| Formula | Space group | System | Functional | Remark | Mean electron mass [m_e] |
|---|---|---|---|---|---|
| zinc(II) fluoride | P6222 | - | PBEsol | - | 0.60 |
| TaPO5 | C2/c | on the lattice of VPO5 | LAK | - | 0.94 |
| Si3GeN4SeO | P1 | (100) plane strained biaxially by -1.5% | PBE+D3(BJ) | - | 0.69 |
| caesium lead triiodide | Pm-3m | with the lattice vectors of CsPbBr3 | PW91 | - | 0.11 |
| K2CuAs | Cmcm | P = 1.5 GPa | PBEsol | - | 0.36 |
| ZrTiO4 | P-4m2 | at 10 GPa | r2SCAN | doubtful | 1.09 |
| Al2NP | P-6m2 | - | PBE | - | 0.13 |
| YLuTa2O8 | P2 | - | PBEsol | - | 1.75 |